{"formula": "tetragonal Zr3GeO8(001)/tetragonal ZnP2(001) junction", "xc": "r2SCAN+rVV10 with HSE06 band edges", "valence band offset of Zr3GeO8 with respect to ZnP2 [eV]": -3.29, "conduction band offset of Zr3GeO8 with respect to ZnP2 [eV]": 0.30}
{"formula": "I-42d CdSnP2(100) on F-43m GaAs(100), fit 2", "xc": "r2SCAN+rVV10", "remark": "not checked against measurements", "valence band offset of CdSnP2 with respect to GaAs [eV]": -0.29, "conduction band offset of CdSnP2 with respect to GaAs [eV]": -0.38}
{"formula": "zinc-blende ZnTe(110)/cubic InP(110) junction", "xc": "hybrid DFT (HSE06)", "valence band offset of ZnTe with respect to InP [eV]": 0.33}
{"formula": "orthorhombic CsS(011)/tetragonal CuAlS2(101) junction", "xc": "r2SCAN+rVV10 with HSE06 band edges", "valence band offset of CsS with respect to CuAlS2 [eV]": -0.82, "conduction band offset of CsS with respect to CuAlS2 [eV]": -1.26}
{"formula": "spinel Mg2GeO4(110)/cubic TiNiSn(110) junction", "xc": "r2SCAN+rVV10 with HSE06 band edges", "valence band offset of Mg2GeO4 with respect to TiNiSn [eV]": -3.31, "conduction band offset of Mg2GeO4 with respect to TiNiSn [eV]": 1.34}
{"formula": "tetragonal BaTiO3(100)/orthorhombic PbZrO3(001) junction", "xc": "r2SCAN+rVV10 with HSE06 band edges", "valence band offset of BaTiO3 with respect to PbZrO3 [eV]": -0.50, "conduction band offset of BaTiO3 with respect to PbZrO3 [eV]": -0.75}
{"formula": "P63/mmc CaIn2P2(0001) on Fm-3m ThO2(111)", "xc": "r2SCAN+rVV10 with HSE06 band edges", "valence band offset of CaIn2P2 with respect to ThO2 [eV]": 2.91, "conduction band offset of CaIn2P2 with respect to ThO2 [eV]": -1.98}
{"formula": "rhombohedral LaCuO2(01-12)/α-BaCu2S2(001) junction", "xc": "r2SCAN+rVV10 with HSE06 band edges", "valence band offset of LaCuO2 with respect to BaCu2S2 [eV]": -1.17, "conduction band offset of LaCuO2 with respect to BaCu2S2 [eV]": 0.61}
{"formula": "rhombohedral NaTmS2(10-14)/chalcopyrite CuBS2(110) junction", "xc": "r2SCAN+rVV10 with HSE06 band edges", "remark": "4f levels left out", "valence band offset of NaTmS2 with respect to CuBS2 [eV]": -0.01, "conduction band offset of NaTmS2 with respect to CuBS2 [eV]": 0.42}
{"formula": "cubic InSb(110)/tetragonal InGaSb2(100) [zincblende (110)] junction", "xc": "hybrid DFT (HSE06)", "remark": "not checked against measurements", "valence band offset of InSb with respect to InGaSb2 [eV]": -0.06, "conduction band offset of InSb with respect to InGaSb2 [eV]": -0.09}
{"formula": "C2/m Y2Si2O7(010) on P42/mnm SnO2(110)", "xc": "r2SCAN+rVV10 with HSE06 band edges", "valence band offset of Y2Si2O7 with respect to SnO2 [eV]": 0.37, "conduction band offset of Y2Si2O7 with respect to SnO2 [eV]": 4.14}
{"formula": "hexagonal BN(0001)/cubic CrN(100) junction", "xc": "r2SCAN+rVV10 with HSE06 band edges", "valence band offset of BN with respect to CrN [eV]": -2.26, "conduction band offset of BN with respect to CrN [eV]": 1.64}